Computed values

RuSi (space group Immm) / HSE06 hybrid DFT / DOS within ~0.2 eV of EF 0.281 states/eV per atom / average electron speed at the Fermi level 6.129 10⁵ m/s
Ir2TiGa (space group #225) / MS0 / DOS within ~0.2 eV of EF 1.197 states/eV per atom / average electron speed at the Fermi level 1.924 10⁵ m/s
MnTeF (space group #156), at the lattice parameters of MnSeF / rVV10 / DOS within ~0.2 eV of EF 0.359 states/eV per atom / average electron speed at the Fermi level 4.240 10⁵ m/s / spin polarization around the Fermi energy 57.92 % / largest local magnetic moment (spin contribution) 3.775 Bohr magnetons
MgIr3 (space group #44), (001) biaxial strain, ε = -0.75% / HSEsol / DOS within ~0.2 eV of EF 0.334 states/eV per atom / average electron speed at the Fermi level 7.469 10⁵ m/s / E(ε) − E(0) 2.892 meV atom⁻¹ / mean in-plane stress (negative in compression) -4.496 GPa